{"compound": "CsSnSe3", "space_group": "P-1", "method": "r2SCAN+rVV10 and r2SCAN", "electron polaron coupling constant α": 1.76, "electron-polaron binding energy Eb [meV]": 31, "electron polaron effective mass [mₑ]": 0.85, "Fröhlich electron-phonon coupling parameter for holes": 2.80, "hole polaron stabilization energy [meV]": 49, "hole-polaron mass m_pol [mₑ]": 3.0}
{"compound": "ZnIn2Se3S", "space_group": "P1", "method": "r2SCAN", "refractive index with the optical electric field at polar angle 56° from the z-axis and azimuthal angle −137° from the x-axis": 2.536, "refractive index with the optical electric field at polar angle 35° from the z-axis and azimuthal angle 57° from the x-axis": 2.568, "refractive index with the optical electric field at polar angle 83° from the z-axis and azimuthal angle −43° from the x-axis": 2.576}